With HSE06 ΔSCF, we obtain for a Zr atom (bonded to 2 H at 1.89 to 1.91 Å and 6 O at 2.06 to 2.42 Å; bonded to the added H; 1.5 Å into the orthorhombic Hf0.5Zr0.5O2 from the interface) at an O vacancy with added 2 H (charge 0; 0.9 Å into the orthorhombic Hf0.5Zr0.5O2 from the interface) in a stack of orthorhombic Hf0.5Zr0.5O2(100) on amorphous SiO2 (remark: atoms' shifts narrowly missed their lab check; one small model of the interface; the alloy is an ordered stand-in) a Zr 3d BE shift with respect to the mean line of pristine o-Hf₀.₅Zr₀.₅O₂ of -0.56 eV.